First-principles data

The etch step (*Si)2(*SiH)SiF + HCl(g) → (*Si)2SiClF + *SiH2 (HCl breaking the Si-Si dimer bond) on mono-H-terminated Si(100)-(2×1) (one H bonded to each dimer atom) (1.18 nm² cell) was studied in rev-vdW-DF2//r2SCAN+rVV10 (remark: not checked against measurements), where its ΔE_ads before reaction (negative if bound) equals -0.22 eV and its reaction energy ΔE_r from the isolated reactants to the product equals -1.02 eV.

Within PBEsol, SrAg5 in P6/mmm, No. 191 (remark: not checked against measurements) is found to have a G/A (ballistic) across (0001) of 0.754 ×10¹⁵ S/m², a G/A (ballistic) across (10-10) of 0.537 ×10¹⁵ S/m², a G/A (ballistic) across (11-20) of 0.554 ×10¹⁵ S/m², a G/A (ballistic) across (10-11) of 0.709 ×10¹⁵ S/m² and a direction-averaged specific Sharvin conductance of 0.640 ×10¹⁵ S/m².

Within LAK on r2SCAN geometries, an O atom (bonded to 1 Ga and 3 Zn; 3.63 Å from the defect) at an O vacancy holding two H (charge 0; as two H on metals; the missing O was bonded to 2 Ga and 1 Zn; nearest metals Zn at 1.9 Å, Ga at 1.9 Å, Ga at 2.1 Å, Ga at 3.0 Å and Ga at 3.1 Å) in amorphous In-Ga-Zn-O (In:Ga:Zn = 1:1:4) (remark: such values missed their lab check; a learned potential made the glass; includes a lasting rearrangement of the glass) is found to have a ¹⁷O quadrupole coupling constant (C_Q) of 2.88 MHz.

Within r2SCAN+rVV10, monoclinic Hf0.5Zr0.5O2 of space group P21/c doped with Ga at a 6.25% cation-site fraction and F at a 3.12% anion-site fraction (stress-free, one quasi-random Hf15Zr15Ga2O62F2 cell) (remark: not checked against measurements) is found to have a smallest of the three pseudocubic lattice parameters of 5.112 angstrom, an intermediate-length cell edge in the pseudocubic setting of 5.169 angstrom and a longest pseudocubic lattice constant of 5.307 angstrom.

Within LAK on r2SCAN geometries, an O atom (bonded to 1 Ga and 2 Zn; 3.77 Å from the defect) at an O vacancy holding one H (charge +1; as H on metal; the missing O was bonded to 2 In and 1 Zn; nearest metals In at 2.1 Å, In at 2.1 Å, Zn at 2.7 Å, Zn at 3.6 Å and Zn at 3.6 Å) in amorphous InGaZnO4 with a low mass density of 5.53 g cm⁻³ (remark: such values missed their lab check; a learned potential made the glass) is found to have a ¹⁷O quadrupole coupling constant (C_Q) of 4.74 MHz.

Within transition-state theory on ωB97M-V//r2SCAN+rVV10, bis(2,4-dimethylpentadienyl)ruthenium adsorbed on a full inhibitor layer of (dimethylamino)trimethylsilane (bound by SiMe3(NMe2) + H* → SiC3H9* + C2H7N; 0.7 per nm²) on SiOCH, modeled as methylated amorphous SiO2 with 2.8 Si-CH3 and 1.4 OH per nm² (1.45 nm² cell) (remark: not checked against measurements; one patch of a glass that a learned potential made; the slab may have a lower form; with estimated vibrations) is found to have a 150 °C rate constant for desorption as the intact molecule, as log10(k/s⁻¹) of 11.4 and a 250 °C rate constant for desorption as the intact molecule, as log10(k/s⁻¹) of 12.8.

Within RPBE//rev-vdW-DF2, CoSi2(110), Co/Si-terminated: cyclo[CH(SiCl)CHCHCHCH]* → cyclo[CH(Si)CHCHCHCH]* + Cl* is found to have an E_TS − E_IS, with the adsorbed reactant as initial state of 0.30 eV.

An O atom (bonded to 4 Ga; 3.04 Å from the defect) at an O vacancy holding one H (charge +1; as H on metal; the missing O was bonded to 3 Ga; nearest metals Ga at 2.0 Å, Ga at 2.4 Å, Ga at 2.5 Å, Ga at 3.1 Å and Zn at 3.5 Å) in amorphous Ga-Zn oxide (Ga:Zn = 5:1) was studied in HSE06 on r2SCAN geometries (remark: such values missed their lab check; a learned potential made the glass), where its ¹⁷O quadrupole coupling constant (C_Q) equals 2.33 MHz.

Mo in place of one Si atom 0.4 Å below the Sc-terminated ScSi(010) surface (axes c < a < b) was studied in RPBE on rescaled rev-vdW-DF2 geometries (remark: the same calculation in rev-vdW-DF2 missed its lab check on pure metals; run without spin, though it may be magnetic), where its E_sub (Mo replacing Si, solid Mo and Si as references) equals 2.90 eV and its impurity segregation energy, E(this site) − E(same site type 5.4 Å deep) equals -0.19 eV.

A Si dopant on a Hf site (Si_Hf) in polar orthorhombic hafnium oxide in Pca21, No. 29 (charge +1, spin 1/2, about C1 symmetry, nucleus: Hf with 7 O at 2.10 to 2.24 Å, 3.62 Å from the atom with the most spin) was studied in DD-PBE0 on HSE06 geometries (remark: the electron may be partly the host's own; the isotropic part lacks core polarization), where its ¹⁷⁷Hf isotropic hyperfine parameter a_iso equals -7.76 MHz and its ¹⁷⁷Hf anisotropic hyperfine parameter b (A∥ = a + 2b) equals 0.23 MHz.

Within RPBE//r2SCAN+rVV10, hydroxylated β-Ga2O3(010) (initially 5.8 terminal and 5.8 bridging OH/nm²) with 11.6 OH/nm² replaced by Br (1.37 nm² cell) (remark: a rebuilt layer, which a real surface needn't reach) is found to have an E_vac(modified) − E_vac(unmodified), each relative to the potential deep in the slab of 1.47 eV.

Within r2SCAN, the C–C complex (C_O–C_O) in monoclinic zirconia (charge -2, at a 4-fold site of O and a 3-fold site of O, C1 symmetry, local vibrational mode: the only one, mainly a stretch of C-C) (remark: its lab check passed, but had no case like this) is found to have a ¹²C→¹³C isotope shift of the harmonic frequency with both defect C atoms substituted of -38.3 cm-1.